Task: estimate the r2SCAN result for Pb4SnS4Te (I4mm).
Answer: orientationally averaged effective hole mass (harmonic average) 0.325 m_0

Task: estimate the WC result for Hf1 N8 Sn5 (R-3m, No. 166) (remark: doubtful).
Answer: orientationally averaged effective hole mass (harmonic average) 1.294 m_0